DFT results

TM predicts that V_In× in In₂GaAl₄P₇ [Imm2, #44] (28-site supercell) (remark: doubtful: the moment doesn't fit the electron count, so bands are partly filled on this k-mesh) has a net magnetic moment of the simulation cell (spin only) of 1.122 μ_B and a maximum local spin moment of 0.294 μ_B.
PBEsol+U gives Ge_As in BaZrAs₂O₈ [P3̄, #147] (sublattice concentration 1/6) a net magnetic moment of the simulation cell (spin only) of 1 μ_B and a maximum local spin moment of 0.514 μ_B.
DFT-PBEsol predicts that a neutral Pb vacancy (next to 6 Te) in Pb4CdSTe4 [C2/m] (30-atom cell) (remark: doubtful: the moment doesn't fit the electron count, so bands are partly filled on this k-mesh) has a net magnetic moment of the simulation cell (spin only) of 0.826 μ_B and a maximum local spin moment of 0.058 μ_B.
r²SCAN+D3(BJ)-ATM predicts that Pd substituting for V (site 2 of 4) in SrV4O10 [P-1] (1 in 8) has a net magnetic moment of the simulation cell (spin only) of 3 μ_B and a maximum local spin moment of 0.627 μ_B.
DFT (r2SCAN) predicts that a neutral Sr vacancy in SrZnC2N4 [P21/m] (32-atom cell) (remark: doubtful) has a net magnetic moment of the simulation cell (spin only) of 0.102 μ_B and a maximum local spin moment of 0.134 μ_B.
DFT (r2SCAN) predicts that V_Ga× (site 2 of 2) in In₅Ga₂As₇ [R3m, #160] (42-site supercell) (remark: doubtful: the moment doesn't fit the electron count, so bands are partly filled on this k-mesh) has a net magnetic moment of the simulation cell (spin only) of 1.222 μ_B and a maximum local spin moment of 0.246 μ_B.
DFT-PBEsol predicts that K substituting for Ca (site 1 of 2) in Ca2RuAgO6 [R3] (1 in 14) has a net magnetic moment of the simulation cell (spin only) of 6 μ_B and a maximum local spin moment of 0.623 μ_B.
DFT-PBEsol gives C substituting for N (site 2 of 6) in ScGa5N6 [P3m1] (1 in 18) a net magnetic moment of the simulation cell (spin only) of 1 μ_B and a maximum local spin moment of 0.328 μ_B.
DFT-PBEsol gives Cr_Si in Ag₄SiO₄ [P4₂/n, #86] (sublattice concentration 1/4) a net magnetic moment of the simulation cell (spin only) of 2 μ_B and a maximum local spin moment of 1.232 μ_B.
DFT (r2SCAN) predicts that vanadium substituting for Fe in L12 FePd₃ (sublattice concentration 1/8) (remark: doubtful) has a net magnetic moment of the simulation cell (spin only) of 33.28 μ_B.
PBEsol+U+D3(BJ) predicts that V_Pu× in PuI₃ [Cmcm, #63] (24-site supercell) has a net magnetic moment of the simulation cell (spin only) of 23.89 μ_B and a maximum local spin moment of 4.884 μ_B.
WC predicts that Ta substituting for Mo in Rb3NaMo2O8 [P-3m1] (1 in 6) has a net magnetic moment of the simulation cell (spin only) of 1 μ_B and a maximum local spin moment of 0.385 μ_B.
DFT-PBEsol predicts that V_Sr× in SrGeSe₃ [C2/m, #12] (30-site supercell) (remark: doubtful: the moment doesn't fit the electron count, so bands are partly filled on this k-mesh) has a net magnetic moment of the simulation cell (spin only) of 1.472 μ_B and a maximum local spin moment of 0.115 μ_B.
DFT (r2SCAN) gives a neutral Ba vacancy (12-fold site) in Ba3Al2Sn3 [P21/m] (32-atom cell) a net magnetic moment of the simulation cell (spin only) of 0.002 μ_B and a maximum local spin moment of 0.012 μ_B.
mTASK predicts that Co_Si (site 3 of 3) in HP2-SiS₂ (sublattice concentration 1/12) has a net magnetic moment of the simulation cell (spin only) of 5 μ_B and a maximum local spin moment of 2.812 μ_B.
DFT (r2SCAN) predicts that P_S (next to 2 Ag and 2 Ga) in AgGa₂S₃I [Cm, #8] (sublattice concentration 1/15) has a net magnetic moment of the simulation cell (spin only) of 1 μ_B and a maximum local spin moment of 0.310 μ_B.
r²SCAN+D4 gives a neutral Zn vacancy in RbAgZnS2 [Cmme] (40-atom cell) (remark: doubtful: the moment doesn't fit the electron count, so bands are partly filled on this k-mesh) a net magnetic moment of the simulation cell (spin only) of 0.997 μ_B and a maximum local spin moment of 0.072 μ_B.
DFT-PBEsol predicts that Ba_Rb in RbNaMg₂P₂ [P4mm, #99] (sublattice concentration 1/8) (remark: doubtful) has a net magnetic moment of the simulation cell (spin only) of 0.499 μ_B and a maximum local spin moment of 0.042 μ_B.
hybrid DFT (HSE06) predicts that P_Te (site 3 of 4) in WMo₂VTe₈ [Pmm2, #25] (sublattice concentration 1/16) has a net magnetic moment of the simulation cell (spin only) of 1 μ_B and a maximum local spin moment of 1.392 μ_B.
DFT (r2SCAN) predicts that Ti_Mn in Sr₂Mn₂O₅ [Pbam, #55] (sublattice concentration 1/8) (remark: not the ground state) has a net magnetic moment of the simulation cell (spin only) of 29 μ_B and a maximum local spin moment of 3.652 μ_B.
DFT (r2SCAN) gives vanadium substituting for Zr in polar orthorhombic ZrO₂ (sublattice concentration 1/16) a net magnetic moment of the simulation cell (spin only) of 1 μ_B and a maximum local spin moment of 0.824 μ_B.
PBEsol+D3(BJ) predicts that As_S in Mg₂OS [Pmmn, #59] (sublattice concentration 1/8) has a net magnetic moment of the simulation cell (spin only) of 0.998 μ_B and a maximum local spin moment of 0.272 μ_B.
DFT (LDA) predicts that I_S (site 1 of 2) in Zn₃S₂Te [P3m1, #156] (with 25% iodine) (remark: doubtful) has a net magnetic moment of the simulation cell (spin only) of 0.000 μ_B and a maximum local spin moment of 0.000 μ_B.
DFT-PBEsol gives a neutral Mg vacancy in LiMgFeO3 [C2] (36-atom cell) a net magnetic moment of the simulation cell (spin only) of 2 μ_B and a maximum local spin moment of 3.686 μ_B.